Calculated properties

Formula	Space group	Case	Method	Remark	Result
As4 Ba3 Bi1	Immm	+2.25% strain applied along the [001] axis	DFT-HSE06	-	volume 34.0 A^3/atom
AlSb	P63/mmc	-	DFT-HSE06	doubtful: it includes the strain energy of another functional's geometry	ΔE relative to Cm -151.7 meV atom⁻¹